Within r²SCAN+rVV10, the band of the bend of OH bonded to two Hf (mixed with the antisymmetric Hf-O stretch of OH bonded to two Hf; symmetric Hf-O stretch of OH bonded to two Hf; the 4th highest in wavenumber of 5 such; one mode per cell) at the reacting site before the step O-H* + HfCl4 → O-HfCl3* + HCl on HfO₂(001) (monoclinic, hydroxylated, 7.6 bridging OH/nm²) (1.1 nm² cell) (remark: not checked against measurements; less sure, as it couples to atoms that were held) is found to have a surface-normal component of the infrared intensity per cell of 0.8 km/mol.